Calculated properties

## LuYAl2O6 in P4/mmm, no. 123, on the lattice of LaYAl2O6
PBE results
theoretical band gap: 2.92 eV

## ordered Mg0.5Zn0.5O in R-3m, no. 166, -4.5% biaxial strain in the (0001) plane
PBE0@PBE results
theoretical band gap: 5.47 eV
experiment: Mg0.5Zn0.5O (alloy): band gap = 4.5 eV (film)